r²SCAN with HSE06 band edges gives TiRh3 deposited on AlGaSb2(110) (remark: this method failed its lab check) a Schottky barrier to the conduction band of 0.49 eV and a Schottky barrier to the valence band of 0.36 eV.

r²SCAN with HSE06 band edges predicts that PdSn deposited on O-terminated diamond(110) (remark: this method failed its lab check) has a Schottky barrier to the conduction band of 3.50 eV and a Schottky barrier to the valence band of 1.80 eV.